First-principles data

According to RPBE//r2SCAN+rVV10, the removal of one surface atom as SiHF(g) on Si(100)-(2×1) surface with every dimer terminated by one H per atom, loaded with 0.8 HF/nm² (1.18 nm² surface cell) (remark: not checked against measurements; a rebuilt layer, which a real surface needn't reach; an upper bound) has an E_removal (easiest site found, any ligands from the surface) of 3.23 eV. At the RPBE//r2SCAN+rVV10 level, the removal of one surface atom as Ni(g) on initially bare NiSi(010), in the setting Pnma, whose b is the shortest axis, after adsorbing 7.1 Cl per nm² (1.13 nm² cell) (remark: not checked against measurements; a rebuilt layer, which a real surface needn't reach; an upper bound; the starting surface has a lower form) shows an E_removal (easiest site found, any ligands from the surface) of 4.86 eV. At the RPBE//r2SCAN+rVV10 level, the removal of one surface atom as AlCl2(g) on Al(100) + 6.3 Cl/nm² (adsorbed on the bare surface) (1.27 nm² surface cell) (remark: not checked against measurements; a rebuilt layer, which a real surface needn't reach; an upper bound) shows an E_removal (easiest site found, any ligands from the surface) of 1.83 eV. According to rev-vdW-DF2//r2SCAN+rVV10, the removal of one surface atom as SiH(g) on Si0.5Ge0.5(100)-(2×1), with one H on each dimer atom, after adsorbing 6.5 O per nm² (1.23 nm² cell) (remark: not checked against measurements; a rebuilt layer, which a real surface needn't reach; an upper bound; one random arrangement of the alloy) has an E_removal (easiest site found, any ligands from the surface) of 6.06 eV.